Calculated properties

With r2SCAN, we obtain for TiNiPd2 (space group P4/mmm) a bulk resistivity times mean free path along the axis where the product is largest of 33.8 ×10⁻¹⁶ Ω m². Calculations on tetragonal CsTaCl2F4 (space group P42/mcm) with r2SCAN yield a dNN(Ta–F) of 1.90 angstrom, a dNN(Ta–Cl) of 2.37 angstrom and a dNN(Cs–F) of 3.24 angstrom.